Simulation summary

Crystal  System  Method  Remark  Result
non-crystalline In–Ga–Zn oxide with [In]:[Ga]:[Zn] = 2:1:3  In atom (bonded to 6 O at 2.15 to 2.31 Å), pristine, quenched model 1  r2SCAN with semicore states  such values missed their lab check, which had only other elements; a learned potential made the glass; the sign means little, as η is near 1  ¹¹⁵In NQCC (C_Q) -121 MHz
amorphous In-Ga-Zn oxide (In:Ga:Zn = 3:1:2)  In atom (bonded to 6 O; to 5 O without the defect; 2.95 Å from the defect) at interstitial H (charge +1; as a hydroxyl; nearest metals Zn at 2.4 Å, In at 2.5 Å, Ga at 2.6 Å, Ga at 2.9 Å and In at 2.9 Å)  LAK on r2SCAN geometries  such values missed their lab check, which had only other elements; a learned potential made the glass; includes a lasting rearrangement of the glass  ¹¹⁵In NQCC (C_Q) -341 MHz
amorphous InGaO_x (In/Ga = 1/1)  In atom (bonded to 5 O at 2.10 to 2.24 Å), pristine, quenched model 4  LAK on r2SCAN geometries  such values missed their lab check, which had only other elements; a learned potential made the glass  ¹¹⁵In NQCC (C_Q) 235 MHz
non-crystalline In–Ga–Zn oxide with [In]:[Ga]:[Zn] = 3:1:1  In atom (bonded to 5 O; 3.93 Å from the defect) at an O vacancy (charge +2; the missing O was bonded to 2 In and 1 Ga; nearest metals Ga at 1.9 Å, In at 2.2 Å, In at 2.2 Å, In at 3.4 Å and In at 3.8 Å)  HSE06 on r2SCAN geometries  such values missed their lab check, which had only other elements; a learned potential made the glass; includes a lasting rearrangement of the glass  ¹¹⁵In NQCC (C_Q) -280 MHz
non-crystalline In–Ga–Zn oxide with [In]:[Ga]:[Zn] = 4:2:3  In atom (bonded to 4 O and 1 H; to 5 O without the defect; 2.09 Å from the defect) at an O vacancy holding two H (charge 0; as two H on metals; the missing O was bonded to 2 In and 2 Ga; nearest metals Ga at 1.7 Å, Ga at 2.2 Å, In at 2.4 Å, In at 2.4 Å and Zn at 3.6 Å)  r2SCAN  such values missed their lab check, which had only other elements; a learned potential made the glass  ¹¹⁵In NQCC (C_Q) -71 MHz; EFG asymmetry parameter η 0.16
a-InGaZnO4 (low density, 4.75 g/cc)  In atom (with a share of the trapped electrons; neighbours O at 2.04, 2.12 and 2.17 Å; nearest metal In at 2.77 Å; 2.07 Å from the defect) at an O vacancy (charge 0; the missing O was bonded to 2 In and 1 Zn; nearest metals In at 2.1 Å, In at 2.2 Å, Zn at 2.5 Å, Zn at 2.8 Å and Zn at 3.6 Å)  LAK on r2SCAN geometries  such values missed their lab check, which had only other elements; a learned potential made the glass  ¹¹⁵In NQCC (C_Q) -310 MHz; EFG asymmetry parameter η 0.18
non-crystalline In–Ga–Zn oxide with [In]:[Ga]:[Zn] = 2:2:1  In atom (bonded to 5 O at 2.06 to 2.20 Å) (the higher in coupling of 2 such), pristine, quenched model 5  r2SCAN with semicore states  such values missed their lab check, which had only other elements; a learned potential made the glass  ¹¹⁵In NQCC (C_Q) 201 MHz
amorphous In-Ga oxide (In:Ga = 2:1)  In atom (bonded to 6 O at 2.05 to 2.59 Å), defect-free, quenched sample 2  HSE06 on r2SCAN geometries  such values missed their lab check, which had only other elements; a learned potential made the glass  ¹¹⁵In NQCC (C_Q) -204 MHz
non-crystalline In–Ga–Zn oxide with [In]:[Ga]:[Zn] = 2:1:1  In atom (bonded to 5 O at 2.11 to 2.25 Å), pristine, quenched model 7  r2SCAN with semicore states  such values missed their lab check, which had only other elements; a learned potential made the glass  ¹¹⁵In NQCC (C_Q) -198 MHz
non-crystalline In–Ga–Zn oxide with [In]:[Ga]:[Zn] = 2:3:1  In atom (bonded to 6 O at 2.08 to 2.29 Å), pristine, quenched model 1  r2SCAN with semicore states  such values missed their lab check, which had only other elements; a learned potential made the glass  ¹¹⁵In NQCC (C_Q) -250 MHz
amorphous InGaO_x (In/Ga = 3/1)  In atom (bonded to 6 O; 2.82 Å from the defect) at interstitial H (charge +1; as a hydroxyl; nearest metals In at 2.6 Å, In at 2.6 Å, Ga at 2.8 Å, In at 2.8 Å and In at 3.2 Å)  HSE06 on r2SCAN geometries  such values missed their lab check, which had only other elements; a learned potential made the glass; includes a lasting rearrangement of the glass  ¹¹⁵In NQCC (C_Q) 280 MHz
amorphous InZnO_x (In/Zn = 1/2)  In atom (bonded to 5 O; 3.90 Å from the defect) at an O vacancy (charge 0; the missing O was bonded to 3 In and 1 Zn; nearest metals In at 1.2 Å, Zn at 2.1 Å, In at 2.3 Å, In at 3.1 Å and In at 3.2 Å)  r2SCAN  such values missed their lab check, which had only other elements; a learned potential made the glass; the structure isn't a minimum in HSE06  ¹¹⁵In NQCC (C_Q) -150 MHz; EFG asymmetry parameter η 0.76
amorphous In-Ga-Zn oxide (In:Ga:Zn = 5:1:6)  In atom (bonded to 4 O at 1.99 to 2.09 Å), defect-free, quenched sample 3  r2SCAN  such values missed their lab check, which had only other elements; a learned potential made the glass  ¹¹⁵In NQCC (C_Q) 327 MHz; EFG asymmetry parameter η 0.56
non-crystalline In–Ga–Zn oxide with [In]:[Ga]:[Zn] = 10:1:1  In atom (bonded to 6 O at 2.12 to 2.38 Å), pristine, quenched model 2  r2SCAN  such values missed their lab check, which had only other elements; a learned potential made the glass  ¹¹⁵In NQCC (C_Q) -132 MHz; EFG asymmetry parameter η 0.70
non-crystalline In–Ga–Zn oxide with [In]:[Ga]:[Zn] = 1:1:2  In atom (with a share of the trapped electrons; neighbours O at 2.10, 2.15 and 2.23 Å; nearest metal Zn at 2.78 Å; 1.76 Å from the defect) at an O vacancy (charge 0; the missing O was bonded to 1 In and 2 Zn; nearest metals In at 1.8 Å, Zn at 1.8 Å, Zn at 2.2 Å, Zn at 2.8 Å and In at 3.4 Å)  LAK on r2SCAN geometries  such values missed their lab check, which had only other elements; a learned potential made the glass  ¹¹⁵In NQCC (C_Q) 284 MHz; EFG asymmetry parameter η 0.86
non-crystalline In–Ga–Zn oxide with [In]:[Ga]:[Zn] = 4:1:1  In atom (bonded to 4 O and 1 H; to 5 O without the defect; 1.94 Å from the defect) at an O vacancy holding two H (charge 0; as two H on metals; the missing O was bonded to 4 In; nearest metals In at 2.2 Å, In at 2.2 Å, In at 2.2 Å, In at 2.3 Å and In at 3.7 Å)  LAK on r2SCAN geometries  such values missed their lab check, which had only other elements; a learned potential made the glass; includes a lasting rearrangement of the glass  ¹¹⁵In NQCC (C_Q) 260 MHz
In2O3 (amorphous)  In atom (neighbours O at 2.12, 2.13, 2.14, 2.15 and 2.25 Å; nearest metal In at 3.23 Å; 2.0 Å from the defect) at an O vacancy (charge +2; the missing O was bonded to 4 In; nearest metals In at 2.0 Å, In at 2.4 Å, In at 2.5 Å, In at 2.7 Å and In at 3.2 Å)  LAK on r2SCAN geometries  such values missed their lab check, which had only other elements; a learned potential made the glass; includes a lasting rearrangement of the glass  ¹¹⁵In NQCC (C_Q) -190 MHz; EFG asymmetry parameter η 0.87
non-crystalline In–Ga–Zn oxide with [In]:[Ga]:[Zn] = 5:1:3  In atom (bonded to 6 O at 2.06 to 2.29 Å), pristine, quenched model 4  r2SCAN with semicore states  such values missed their lab check, which had only other elements; a learned potential made the glass; the sign means little, as η is near 1  ¹¹⁵In NQCC (C_Q) -182 MHz
non-crystalline In–Ga–Zn oxide with [In]:[Ga]:[Zn] = 3:2:1  In atom (bonded to 6 O and 1 H; to 6 O without the defect; 2.27 Å from the defect) at an O vacancy holding one H (charge +1; as H on metal; the missing O was bonded to 2 In and 2 Ga; nearest metals In at 2.0 Å, Ga at 2.3 Å, In at 2.3 Å, Ga at 2.4 Å and In at 2.9 Å)  LAK on r2SCAN geometries  such values missed their lab check, which had only other elements; a learned potential made the glass  ¹¹⁵In NQCC (C_Q) 162 MHz
amorphous In-Zn oxide (In:Zn = 5:1)  In atom (bonded to 5 O; to 6 O without the defect; 2.25 Å from the defect) at an O vacancy (charge +2; the missing O was bonded to 3 In; nearest metals In at 2.0 Å, In at 2.3 Å, In at 2.7 Å, In at 3.2 Å and In at 3.3 Å)  LAK on r2SCAN geometries  such values missed their lab check, which had only other elements; a learned potential made the glass  ¹¹⁵In NQCC (C_Q) -139 MHz
non-crystalline In–Ga–Zn oxide with [In]:[Ga]:[Zn] = 2:1:2  In atom (bonded to 6 O; 3.82 Å from the defect) at interstitial H (charge -1; as H on metal; nearest metals Zn at 1.8 Å, In at 1.8 Å, Zn at 3.0 Å, Ga at 3.0 Å and In at 3.0 Å)  r2SCAN  such values missed their lab check, which had only other elements; a learned potential made the glass; usually not the lowest form at this charge; includes a lasting rearrangement of the glass  ¹¹⁵In NQCC (C_Q) 185 MHz; EFG asymmetry parameter η 0.70
amorphous In-Ga oxide (In:Ga = 1:5)  In atom (bonded to 6 O at 2.08 to 2.32 Å), defect-free, quenched sample 1  r2SCAN with semicore states  such values missed their lab check, which had only other elements; a learned potential made the glass  ¹¹⁵In NQCC (C_Q) 275 MHz
amorphous InZnO_x (In/Zn = 1/3)  In atom (bonded to 5 O; 3.78 Å from the defect) at an O vacancy holding one H (charge +1; as H on metal; the missing O was bonded to 2 In and 2 Zn; nearest metals In at 2.1 Å, Zn at 2.2 Å, In at 2.5 Å, Zn at 2.7 Å and Zn at 2.7 Å)  LAK on r2SCAN geometries  such values missed their lab check, which had only other elements; a learned potential made the glass  ¹¹⁵In NQCC (C_Q) 284 MHz